Compound  Space group  Theory  Remark  ρ_calc [g cm⁻³]
perovskite ScRhO₃  -  r2SCAN meta-GGA  -  6.27
Ca₃Pt₄Si₂  C2/m, no. 12  r2SCAN meta-GGA  -  8.89
Ba₂La₂MnW₂O₁₂  R3̄m, no. 166  r²SCAN+U  -  7.49
La₂PdPt₄Si₃  P4̄m2, no. 115  r2SCAN meta-GGA  -  11.1
silicon dicarbodiimide (Si(CN₂)₂)  Pn3̄m, no. 224  r2SCAN meta-GGA  elastically unstable  1.23
NpIrSn  Amm2, no. 38  r2SCAN meta-GGA  -  14
SrIn₃  P6₃/mmc, no. 194  r2SCAN meta-GGA  elastically unstable  6.20
Ag₂AuZn₂  C2/m, no. 12  r2SCAN meta-GGA  elastically unstable  11.3
Ti2MnFeRh2Al2  P-4m2  r2SCAN meta-GGA  -  7.27
PdV2Te6  C2/m  r²SCAN+rVV10  -  6.92
La₂NiAu₃Ga₄  P4̄m2, no. 115  r2SCAN meta-GGA  -  9.98
Sr3ZrF10  Cmcm  r2SCAN meta-GGA  -  4.67
TiV₄Ir₅  Pmma, no. 51  r2SCAN meta-GGA  -  14.5
C₁₀H₈O₅  P1̄, no. 2  r²SCAN+rVV10  -  1.55
V₄Cr₅  I4/mmm, no. 139  r2SCAN meta-GGA  -  6.73
Ag₇Se₃F  Cm, no. 8  r2SCAN meta-GGA  -  7.84